Simulation summary

r²SCAN run on HfNi₂Zn (space group No. 225) finished: plasma frequency = 5.24 eV, rms Fermi velocity = 4.98 ×10⁵ m/s, resistivity times mean free path = 9.19 ×10⁻¹⁶ Ω m²
r²SCAN run on Ca2IrAl3 (space group P63/mmc) finished: plasma frequency = 3.31 eV, rms Fermi velocity = 4.15 ×10⁵ m/s, resistivity times mean free path = 19.7 ×10⁻¹⁶ Ω m², lowest plasma frequency = 3.14 eV, highest plasma frequency = 3.39 eV, resistivity times mean free path along best axis = 18.5 ×10⁻¹⁶ Ω m²